First-principles data

* Al(CH3)2Cl adsorbed on Al-terminated θ-CuAl2(001) precovered with 6.8 CH3 per nm², 1.46 nm² cell: r²SCAN+rVV10//rev-vdW-DF2 (remark: the same calculation in rev-vdW-DF2 missed its lab check on clean surfaces; the surface itself rearranges; it binds differently on the clean surface) change in adsorption energy from the clean surface (positive if weaker) 0.83 eV
* SiH(NMe2)3 adsorbed on hydroxylated monoclinic ZrO2(-111), with 4.5 bridging OH per nm², molecular adsorbate, areal density 0.75 nm⁻²: ωB97M-V//r²SCAN+rVV10 (remark: not checked against measurements; a bond of the surface opens) adsorption energy (negative if bound) -1.49 eV
* diffusion of the Al vacancy along the Σ5 (210)[001] symmetric tilt grain boundary in CsCl-type RuAl: PBEsol (remark: not checked against measurements; not relaxed in its magnetic state) migration barrier in the easiest direction minus the bulk's -1.13 eV, migration barrier in the easiest direction minus the bulk's, plus the segregation energy -2.32 eV
* c-boron nitride, interstitial H (H_i), [defect] = 1×10²⁰ cm⁻³, q = +1, ignoring scattering from mobile carriers: PBEsol (partly with r²SCAN force constants) + T-matrix and Boltzmann transport (remark: the same calculation in r2SCAN missed its lab check on dopants that give free carriers; the defect's scattering is probably a little low; from a small supercell, whose images affect the defect strongly; rough, as an atom is too loosely held to be harmonic) reduction of the lattice thermal conductivity at 300 K 46 %, added thermal resistivity at 300 K 0.98 m K/kW
* A-type lanthanum sesquioxide, interstitial Al (Al_i): HSE06 (remark: this charge state isn't settled) distance from the Al atom to its nearest neighbour, O (charge +3) 1.75 Å, distance from the Al atom to its nearest neighbour, O (charge +1) 1.82 Å
* silicon (100) surface in the 2×1 reconstruction with one chlorine atom at each end of every dimer, etch step (*Si)2(*SiCl)SiCl + HCl(g) → (*Si)(*SiCl)SiCl2 + *SiH (HCl breaking the Si-Si back bond; biaxially strained by +2%), computational cell spanning 1.23 nm² in the surface plane: HSE06-D3(BJ)//r²SCAN+rVV10 with a ωB97M-V cluster correction (remark: not checked against measurements) adsorption energy before reaction (negative if bound) -0.14 eV, reaction energy (from the separated reactants to the product) -0.04 eV
* otherwise H-terminated 4H-SiC(000-1), reaction SiH2(g) → SiH2* (addition to dangling bonds; the Si atom bridges the two sites) at two neighbouring top atoms (bare C and bare C), cell cross-section 0.98 nm² parallel to the surface: HSE06-D3(BJ)//r²SCAN+rVV10 (remark: not checked against measurements; a structure isn't fully relaxed) reaction energy (from the separated reactants to the product) -5.46 eV
* beta-gallium sesquioxide, F–H defect pair (F_O–H_i), charge 0, at a 3-fold site of O, C1 symmetry, local vibrational mode: the highest of 3, mainly a stretch of Ga-H: RPBE at r²SCAN's lattice (remark: rough, as the stretch pulls hard on its neighbours) harmonic wavenumber 1779 cm-1